Computed values

When the reaction SiH2* → SiH* + H* (decomposition of an adsorbed fragment; the group's H moves to a surface Si atom that is bonded to its site) bridging neighbouring atoms of two dimers in one row (Si and Si) on otherwise uncovered Si(001)-2×1 surface, one C atom buried just below the reacting site (2.36 nm² simulation cell) is calculated with rev-vdW-DF2//r2SCAN+rVV10 (remark: r2SCAN+rVV10 missed its lab check on barriers; a state with two lone dangling bonds may have a lower, spin-polarized form), the activation energy Ea is 0.39 eV and the reverse barrier is 0.71 eV.